Computed values

## CsBaBi2Ta3O12 in R-3m, no. 166
r2SCAN results
compression modulus: 50 GPa

## Co9Ga8Sb2 in P-1, no. 2
r2SCAN results
compression modulus: 158 GPa

## murdochite-type Mg6MnO8
r²SCAN+U results
compression modulus: 152 GPa

## LaTiClF6 in Pnma, no. 62
r2SCAN results
compression modulus: 68 GPa